{"formula": "amorphous In-Ga mixed oxide with a molar In-to-Ga ratio of 1:5", "case": "O atom (bonded to 1 In and 2 Ga; 3.68 Å from the defect) at an O vacancy holding two H (charge +2; as one H on metal and a hydroxyl; the missing O was bonded to 3 Ga; nearest metals Ga at 1.8 Å, Ga at 2.1 Å, Ga at 2.1 Å, Ga at 3.1 Å and Ga at 3.6 Å)", "xc": "LAK on r2SCAN geometries", "remark": "such values missed their lab check; a learned potential made the glass", "quadrupole coupling C_Q of ¹⁷O [MHz]": 5.03}
{"formula": "amorphous In-Ga mixed oxide with a molar In-to-Ga ratio of 1:2", "case": "O atom (bonded to 2 In and 2 Ga at 1.85 to 2.37 Å), pristine structure from quench run 3", "xc": "HSE06 on r2SCAN geometries", "remark": "such values missed their lab check; a learned potential made the glass; the sign means little, as η is near 1", "quadrupole coupling C_Q of ¹⁷O [MHz]": -1.84}
{"formula": "amorphous In-Zn mixed oxide with a molar In-to-Zn ratio of 1:2", "case": "O atom (bonded to 1 In and 3 Zn; 3.10 Å from the defect) at an O vacancy (charge 0; the missing O was bonded to 3 Zn; nearest metals Zn at 1.5 Å, Zn at 1.7 Å, Zn at 1.7 Å, Zn at 2.9 Å and Zn at 3.2 Å)", "xc": "LAK on r2SCAN geometries", "remark": "such values missed their lab check; a learned potential made the glass; the sign means little, as η is near 1", "quadrupole coupling C_Q of ¹⁷O [MHz]": -1.97}
{"formula": "amorphous InGaZnO_x (In/Ga/Zn molar ratio 1/1/4)", "case": "O atom (bonded to 1 In and 3 Zn; to 1 In and 2 Zn without the defect; 3.99 Å from the defect) at interstitial H (charge +1; as a hydroxyl; nearest metals Zn at 2.4 Å, Zn at 2.5 Å, Zn at 2.5 Å, Zn at 2.7 Å and In at 3.2 Å)", "xc": "LAK on r2SCAN geometries", "remark": "such values missed their lab check; a learned potential made the glass", "quadrupole coupling C_Q of ¹⁷O [MHz]": 1.46}
{"formula": "amorphous In-Ga oxide (In:Ga = 1:1)", "case": "O atom (bonded to 3 In and 1 Ga; 3.79 Å from the defect) at interstitial H (charge +1; as a hydroxyl; nearest metals In at 2.5 Å, In at 2.6 Å, In at 2.7 Å, Ga at 2.8 Å and Ga at 2.8 Å)", "xc": "DFT-r2SCAN", "remark": "such values missed their lab check; a learned potential made the glass; includes a lasting rearrangement of the glass; the sign means little, as η is near 1", "quadrupole coupling C_Q of ¹⁷O [MHz]": -2.13, "field-gradient asymmetry η": 0.90}
{"formula": "amorphous In-Ga mixed oxide with a molar In-to-Ga ratio of 2:1", "case": "O atom (bonded to 2 In and 1 Ga; 3.39 Å from the defect) at an O vacancy (charge +2; the missing O was bonded to 2 In and 1 Ga; nearest metals Ga at 1.9 Å, In at 2.5 Å, In at 2.8 Å, In at 3.2 Å and In at 3.6 Å)", "xc": "LAK on r2SCAN geometries", "remark": "such values missed their lab check; a learned potential made the glass; includes a lasting rearrangement of the glass", "quadrupole coupling C_Q of ¹⁷O [MHz]": 4.94}
{"formula": "amorphous InGaZnO_x (In/Ga/Zn molar ratio 3/2/1)", "case": "O atom (bonded to 2 In and 1 Ga at 1.85 to 2.25 Å), pristine structure from quench run 8", "xc": "HSE06 on r2SCAN geometries", "remark": "such values missed their lab check; a learned potential made the glass", "quadrupole coupling C_Q of ¹⁷O [MHz]": 5.23}
{"formula": "amorphous InGaZnO_x (In/Ga/Zn molar ratio 1/2/1)", "case": "O atom (bonded to 1 In, 2 Ga and 1 Zn; 3.70 Å from the defect) at an O vacancy (charge +2; the missing O was bonded to 2 Ga and 1 Zn; nearest metals Ga at 2.5 Å, Zn at 2.7 Å, Ga at 2.7 Å, Ga at 2.9 Å and Ga at 3.1 Å)", "xc": "LAK on r2SCAN geometries", "remark": "such values missed their lab check; a learned potential made the glass", "quadrupole coupling C_Q of ¹⁷O [MHz]": 1.32}
{"formula": "Ga₂O₃ in the amorphous phase", "case": "O atom (bonded to 3 Ga; 3.03 Å from the defect) at interstitial H (charge -1; as a hydroxyl; nearest metals Ga at 2.4 Å, Ga at 2.4 Å, Ga at 2.9 Å, Ga at 3.3 Å and Ga at 3.4 Å)", "xc": "LAK on r2SCAN geometries", "remark": "such values missed their lab check; a learned potential made the glass; metals trap two of the electrons; includes a lasting rearrangement of the glass", "quadrupole coupling C_Q of ¹⁷O [MHz]": 5.72}
{"formula": "amorphous InGaZnO_x (In/Ga/Zn molar ratio 1/4/1)", "case": "O atom (bonded to 2 In and 1 Ga at 1.82 to 2.12 Å), pristine structure from quench run 8", "xc": "DFT-r2SCAN", "remark": "such values missed their lab check; a learned potential made the glass", "quadrupole coupling C_Q of ¹⁷O [MHz]": 5.10, "field-gradient asymmetry η": 0.55}
{"formula": "amorphous Ga-Zn oxide (Ga:Zn = 1:2)", "case": "O atom (bonded to 4 Zn; 3.72 Å from the defect) at interstitial H (charge -1; as a hydroxyl; nearest metals Zn at 2.4 Å, Zn at 2.4 Å, Ga at 2.5 Å, Zn at 2.9 Å and Zn at 3.1 Å)", "xc": "DFT-r2SCAN", "remark": "such values missed their lab check; a learned potential made the glass; metals trap two of the electrons, and in HSE06 such forms are almost never as stable as charge +1; includes a lasting rearrangement of the glass; the sign means little, as η is near 1", "quadrupole coupling C_Q of ¹⁷O [MHz]": -1.19, "field-gradient asymmetry η": 0.93}
{"formula": "amorphous InGaZnO_x (In/Ga/Zn molar ratio 5/1/3)", "case": "O atom (bonded to 3 In and 1 Zn; 3.36 Å from the defect) at an O vacancy holding one H (charge -1; as H on metal; the missing O was bonded to 4 In; nearest metals In at 1.7 Å, In at 1.8 Å, In at 2.2 Å, In at 2.4 Å and Zn at 3.2 Å)", "xc": "HSE06 on r2SCAN geometries", "remark": "such values missed their lab check; a learned potential made the glass; it may ionize in a larger cell; metals trap two of the electrons, and in HSE06 such forms are almost never as stable as charge +1", "quadrupole coupling C_Q of ¹⁷O [MHz]": 1.45}
{"formula": "amorphous Ga-Zn oxide (Ga:Zn = 5:1)", "case": "O atom (bonded to 3 Ga at 1.85 to 2.06 Å), defect-free, quenched sample 5", "xc": "HSE06 on r2SCAN geometries", "remark": "such values missed their lab check; a learned potential made the glass", "quadrupole coupling C_Q of ¹⁷O [MHz]": 4.99}
{"formula": "a-InGaZnO₄ cooled at a rate of 3 × 10¹² K/s", "case": "O atom (bonded to 2 In and 2 Ga; 3.71 Å from the defect) at an O vacancy holding one H (charge -1; as H on metal; the missing O was bonded to 3 Ga; nearest metals Ga at 1.7 Å, Ga at 2.0 Å, Ga at 2.2 Å, Ga at 3.0 Å and Zn at 3.3 Å)", "xc": "HSE06 on r2SCAN geometries", "remark": "such values missed their lab check; a learned potential made the glass; metals trap two of the electrons, and in HSE06 such forms are almost never as stable as charge +1", "quadrupole coupling C_Q of ¹⁷O [MHz]": 3.33}
{"formula": "In₂O₃ in the amorphous phase", "case": "O atom (bonded to 3 In at 2.05 to 2.07 Å), pristine structure from quench run 5", "xc": "HSE06 on r2SCAN geometries", "remark": "such values missed their lab check; a learned potential made the glass", "quadrupole coupling C_Q of ¹⁷O [MHz]": 6.69}
{"formula": "amorphous InGaZnO_x (In/Ga/Zn molar ratio 2/1/2)", "case": "O atom (bonded to 2 In and 1 Zn; 2.85 Å from the defect) at an O vacancy holding one H (charge -1; as H on metal; the missing O was bonded to 3 In and 1 Zn; nearest metals In at 1.8 Å, In at 2.2 Å, Zn at 2.2 Å, In at 2.3 Å and Zn at 3.7 Å)", "xc": "DFT-r2SCAN", "remark": "such values missed their lab check; a learned potential made the glass; it may ionize in a larger cell; metals trap two of the electrons, and in HSE06 such forms are almost never as stable as charge +1", "quadrupole coupling C_Q of ¹⁷O [MHz]": 5.97, "field-gradient asymmetry η": 0.24}
{"formula": "amorphous InGaZnO_x (In/Ga/Zn molar ratio 2/3/1)", "case": "O atom (bonded to 2 In and 2 Ga; to 3 In and 1 Ga without the defect; 2.98 Å from the defect) at an O vacancy with one H 2.9 Å away (charge -1; as H on metal; the missing O was bonded to 2 In and 2 Ga; the metals nearest to the vacant site are Zn at 0.9 Å, In at 2.2 Å, In at 2.4 Å, Ga at 2.6 Å and Zn at 3.4 Å)", "xc": "LAK on r2SCAN geometries", "remark": "such values missed their lab check; a learned potential made the glass; metals trap two of the electrons, and in HSE06 such forms are almost never as stable as charge +1", "quadrupole coupling C_Q of ¹⁷O [MHz]": 2.56}
{"formula": "amorphous In-Zn mixed oxide with a molar In-to-Zn ratio of 1:5", "case": "O atom (bonded to 2 In and 2 Zn at 2.03 to 2.17 Å), pristine structure from quench run 4", "xc": "HSE06 on r2SCAN geometries", "remark": "such values missed their lab check; a learned potential made the glass", "quadrupole coupling C_Q of ¹⁷O [MHz]": 2.76}
{"formula": "amorphous In-Ga oxide (In:Ga = 3:1)", "case": "O atom (bonded to 4 In; 3.24 Å from the defect) at an O vacancy holding one H (charge -1; as H on metal; the missing O was bonded to 4 In; nearest metals In at 2.0 Å, In at 2.3 Å, In at 2.3 Å, In at 2.3 Å and In at 3.6 Å)", "xc": "HSE06 on r2SCAN geometries", "remark": "such values missed their lab check; a learned potential made the glass; it may ionize in a larger cell; metals trap two of the electrons, and in HSE06 such forms are almost never as stable as charge +1", "quadrupole coupling C_Q of ¹⁷O [MHz]": -2.36}
{"formula": "amorphous In-Zn oxide (In:Zn = 2:1)", "case": "O atom (bonded to 4 In; 3.28 Å from the defect) at an O vacancy with one H 3.7 Å away (charge -1; as H on metal; the missing O was bonded to 1 In and 2 Zn; the metals nearest to the vacant site are Zn at 1.7 Å, In at 1.8 Å, Zn at 1.8 Å, Zn at 3.0 Å and In at 3.4 Å)", "xc": "LAK on r2SCAN geometries", "remark": "such values missed their lab check; a learned potential made the glass; it may ionize in a larger cell; metals trap two of the electrons, and in HSE06 such forms are almost never as stable as charge +1", "quadrupole coupling C_Q of ¹⁷O [MHz]": -2.19}
{"formula": "amorphous In-Zn oxide (In:Zn = 5:1)", "case": "O atom (bonded to 2 In and 2 Zn; 3.20 Å from the defect) at interstitial H (charge +1; as a hydroxyl; nearest metals Zn at 2.5 Å, Zn at 2.5 Å, In at 2.7 Å, In at 2.7 Å and In at 2.8 Å)", "xc": "HSE06 on r2SCAN geometries", "remark": "such values missed their lab check; a learned potential made the glass", "quadrupole coupling C_Q of ¹⁷O [MHz]": 4.36}
{"formula": "amorphous Ga-Zn mixed oxide with a molar Ga-to-Zn ratio of 1:1", "case": "O atom (bonded to 4 Zn at 1.90 to 1.99 Å), pristine structure from quench run 6", "xc": "HSE06 on r2SCAN geometries", "remark": "such values missed their lab check; a learned potential made the glass", "quadrupole coupling C_Q of ¹⁷O [MHz]": -2.33}
{"formula": "amorphous Ga-Zn mixed oxide with a molar Ga-to-Zn ratio of 2:1", "case": "O atom (bonded to 3 Ga and 1 Zn; 2.91 Å from the defect) at an O vacancy holding one H (charge +1; as H on metal; the missing O was bonded to 2 Ga and 1 Zn; nearest metals Ga at 1.7 Å, Zn at 2.0 Å, Ga at 2.5 Å, Zn at 2.9 Å and Ga at 3.1 Å)", "xc": "DFT-r2SCAN", "remark": "such values missed their lab check; a learned potential made the glass; includes a lasting rearrangement of the glass", "quadrupole coupling C_Q of ¹⁷O [MHz]": -3.46, "field-gradient asymmetry η": 0.65}
{"formula": "amorphous InGaZnO_x (In/Ga/Zn molar ratio 3/1/1)", "case": "O atom (bonded to 4 In; 3.93 Å from the defect) at an O vacancy with one H 2.8 Å away (charge -1; as H on metal; the missing O was bonded to 3 In; the metals nearest to the vacant site are In at 1.6 Å, In at 1.8 Å, In at 2.3 Å, In at 3.2 Å and Ga at 3.6 Å)", "xc": "HSE06 on r2SCAN geometries", "remark": "such values missed their lab check; a learned potential made the glass; it may ionize in a larger cell; metals trap two of the electrons, and in HSE06 such forms are almost never as stable as charge +1", "quadrupole coupling C_Q of ¹⁷O [MHz]": 2.71}
{"formula": "amorphous In-Ga-Zn oxide (In:Ga:Zn = 2:1:3)", "case": "O atom (bonded to 1 Ga and 2 Zn; 2.60 Å from the defect) at interstitial H (charge +1; as a hydroxyl; nearest metals In at 2.5 Å, In at 2.7 Å, In at 2.8 Å, Zn at 2.9 Å and Zn at 3.1 Å)", "xc": "LAK on r2SCAN geometries", "remark": "such values missed their lab check; a learned potential made the glass", "quadrupole coupling C_Q of ¹⁷O [MHz]": 3.92}
{"formula": "amorphous Ga-Zn mixed oxide with a molar Ga-to-Zn ratio of 1:5", "case": "O atom (bonded to 2 Ga and 1 Zn at 1.83 to 2.01 Å), pristine structure from quench run 4", "xc": "HSE06 on r2SCAN geometries", "remark": "such values missed their lab check; a learned potential made the glass", "quadrupole coupling C_Q of ¹⁷O [MHz]": 5.26}